Computed values

According to DD-r2SCAN, the point defect Sn_Zr in monoclinic ZrO2 in P2_1/c (net spin 0 μB at charge 0 and 1 μB at charge -1) (remark: one charge is never the lowest (negative U); the host also self-traps holes; such values missed their lab check) has a vertical emission energy if radiative (hole capture at charge -1) of 3.78 eV. At the DD-r2SCAN level, the point defect Si_Al in α-Al2O3 (net spin 1 μB at charge 0 and 0 μB at charge -1, in a metastable form at charge -1) (remark: one charge is never the lowest (negative U); such values missed their lab check) shows a vertical emission energy if radiative (electron capture at charge 0) of 0.12 eV, a vertical photoionization energy (electron release from charge -1) of 3.98 eV, a vertical emission energy if radiative (hole capture at charge -1) of 6.17 eV and a vertical photoionization energy (hole release from charge 0) of 10.03 eV. According to HISS, the (Ba_Hf + Ta_Hf) complex in baddeleyite-type HfO2 (net spin 0 μB at charge +1 and 1 μB at charge 0) (remark: a lower electronic state was found; one charge is never the lowest (negative U); such values missed their lab check) has a vertical emission energy if radiative (electron capture at charge +1) of 0.11 eV. According to HSE06 hybrid DFT, Zn on Si's site next to interstitial Co in diamond cubic Si in Fd-3m (net spin 0 μB at charge +1 and 1 μB at charge 0) (remark: may be a broken-symmetry spin state; the spin is unsure; such energies were too low in their lab check) has a vertical emission energy if radiative (electron capture at charge +1) of 0.95 eV and a vertical photoionization energy (hole release from charge +1) of 0.19 eV. At the HSE06 hybrid DFT level, the (Sc_Al + V_Al) complex in AlN (net spin 1 μB at charge -2 and 0 μB at charge -3, in a metastable form at charge -2) (remark: such energies were too low in their lab check) shows a vertical emission energy if radiative (electron capture at charge -2) of 2.00 eV, a vertical photoionization energy (electron release from charge -3) of 3.55 eV, a vertical emission energy if radiative (hole capture at charge -3) of 2.05 eV and a vertical photoionization energy (hole release from charge -2) of 3.60 eV. At the HSE06 hybrid DFT level, C on Si's site next to Mg on Si's site in 4H-SiC in P63mc (on the hexagonal site of Si and the quasi-cubic site of Si, net spin 3 μB at charge +1 and 2 μB at charge 0) (remark: the spin is unsure; such energies were too low in their lab check) shows a vertical emission energy if radiative (electron capture at charge +1) of 2.49 eV, a vertical photoionization energy (electron release from charge 0) of 3.13 eV and a vertical photoionization energy (hole release from charge +1) of 0.65 eV. At the HSE06 hybrid DFT level, the (Sn_Si + V_Si) complex in α-quartz SiO2 (net spin 0 μB at charge 0 and 1 μB at charge -1) (remark: a lower electronic state was found; the same atoms are lower as another defect; such energies were too low in their lab check) shows a vertical emission energy if radiative (electron capture at charge 0) of 1.72 eV, a vertical photoionization energy (electron release from charge -1) of 7.35 eV, a vertical emission energy if radiative (hole capture at charge -1) of 0.47 eV and a vertical photoionization energy (hole release from charge 0) of 6.11 eV. According to DD-r2SCAN, N on O's site in hexagonal La2O3 in P-3m1 (net spin 0 μB at charge +7 and 1 μB at charge +6, in a metastable form at charge +6) (remark: it has rearranged away from the named sites; one charge is never the lowest (negative U); an unsure charge correction; such values missed their lab check) has a vertical emission energy if radiative (electron capture at charge +7) of 0.72 eV and a vertical photoionization energy (electron release from charge +6) of 3.13 eV. At the DD-r2SCAN level, Cd on Ga's site next to a vacancy of Ga in wurtzite GaN in P63mc (net spin 3 μB at charge -1 and 2 μB at charge -2) (remark: the spin is unsure; the pair isn't bound at some charges; such values missed their lab check) shows a vertical emission energy if radiative (electron capture at charge -1) of 1.07 eV, a vertical photoionization energy (electron release from charge -2) of 2.25 eV, a vertical emission energy if radiative (hole capture at charge -2) of 1.44 eV and a vertical photoionization energy (hole release from charge -1) of 2.62 eV. At the DD-r2SCAN level, the (F_O + F_i) complex in InGaZnO4 in P2/m (with its cations ordered, on the O site with 2 Ga + 2 Zn neighbours at a mean 1.99 Å, net spin 2 μB at charge +2 and 1 μB at charge +1, in a metastable form at charge +1) (remark: such values missed their lab check) shows a vertical emission energy if radiative (electron capture at charge +2) of 1.98 eV and a vertical photoionization energy (hole release from charge +2) of 2.10 eV. At the HSE06 hybrid DFT level, the point defect Tc_Si in beta-Si3N4 (net spin 3 μB at charge -4 and 2 μB at charge -5) (remark: one charge is never the lowest (negative U); an unsure charge correction; such energies were too low in their lab check) shows a vertical emission energy if radiative (electron capture at charge -4) of 0.53 eV, a vertical photoionization energy (electron release from charge -5) of 1.77 eV, a vertical emission energy if radiative (hole capture at charge -5) of 4.00 eV and a vertical photoionization energy (hole release from charge -4) of 5.23 eV. According to HSE06 hybrid DFT, the (S_C + H_i) complex in C in Fd-3m (net spin 0 μB at charge +1 and 1 μB at charge 0) (remark: such energies were too low in their lab check) has a vertical emission energy if radiative (electron capture at charge +1) of 0.86 eV, a vertical photoionization energy (electron release from charge 0) of 1.78 eV, a vertical emission energy if radiative (hole capture at charge 0) of 3.51 eV and a vertical photoionization energy (hole release from charge +1) of 4.44 eV. According to HISS, the (B_Ga + V_As) complex in GaAs (net spin 0 μB at charge +3 and 1 μB at charge +2) (remark: one charge is never the lowest (negative U); such values missed their lab check) has a vertical emission energy if radiative (electron capture at charge +3) of 1.01 eV, a vertical photoionization energy (electron release from charge +2) of 1.61 eV, a vertical emission energy if radiative (hole capture at charge +2) of 0.11 eV and a vertical photoionization energy (hole release from charge +3) of 0.71 eV. At the HISS level, the (N_O + V_Ga) complex in beta-Ga2O3 in C2/m (on the Ga site with 4 O neighbours at a mean 1.84 Å and the O site with 3 Ga neighbours at a mean 1.87 Å, net spin 1 μB at charge -1 and 0 μB at charge -2, in a metastable form at charge -1) (remark: one charge is never the lowest (negative U); such values missed their lab check) shows a vertical emission energy if radiative (electron capture at charge -1) of 0.52 eV and a vertical photoionization energy (electron release from charge -2) of 4.18 eV. At the HSE06 hybrid DFT level, the point defect V_Ti in rutile TiO2 in P4_2/mnm (net spin 1 μB at charge -1 and 0 μB at charge -2, in a metastable form at charge -2) (remark: one charge is never the lowest (negative U); depends on the cell's size; the host also self-traps holes; such energies were too low in their lab check) shows a vertical emission energy if radiative (hole capture at charge -2) of 0.15 eV and a vertical photoionization energy (hole release from charge -1) of 3.26 eV.